Crystal	Space group	Case	Functional	Remark	Classical capture barrier from the configuration-coordinate curves (hole capture at charge +2) [eV]	Marcus capture barrier (hole capture at charge +2) [eV]
monoclinic HfO2	P21/c	S on O's site next to a vacancy of O, on the O site with 3 Hf neighbours at a mean 2.08 Å and the O site with 3 Hf neighbours at a mean 2.08 Å, net spin 1 μB at charge +3 and 0 μB at charge +2, in a metastable form at charge +3	HISS	it has rearranged away from the named sites; one charge is never the lowest (negative U); the host also self-traps holes; such barriers missed their lab check, and real ones can be far lower	0.00	0.00